We ran LDA on MgPt2Ga (P4/mmm) and found that its atomic volume is 14.4 Å³/atom.

We ran r2SCAN on Ba3Nb2O9Sr (P-3m1) (biaxial ε∥ = -1.5%, (10-10) plane) and found that its lowest zone-centre optic mode frequency (negative when imaginary) is -103.1 cm⁻¹.